Calculated properties

Within transition-state theory on optB88-vdW//r2SCAN+rVV10, the reaction [C5H13O2Si]* + Mo(CO)6 → [C5H13O2Si]Mo(CO)5* + CO at a full inhibitor layer of trimethoxy(propyl)silane (bound by Si(nPr)(OMe)3 + H* → SiC5H13O2* + CH4O; 2.8 per nm²) on non-crystalline SiO$_{2}$ with 4.1 surface OH groups per square nanometer (1.45 nm² periodic slab, gas held at 10 Pa) (remark: not checked against measurements; one patch of a glass that a learned potential made; the slab has a lower form; with estimated vibrations) is found to have an Arrhenius activation energy of the reaction from the adsorbed state at 250 °C of 1.58 eV, a log10 of the rate constant from the adsorbed state in s⁻¹ at 250 °C of -3.1, a log k$_{b}$ (base 10, backward reaction, s⁻¹) at 250 °C of 10.3 and a log10 of the reactive sticking probability at 250 °C of -14.4.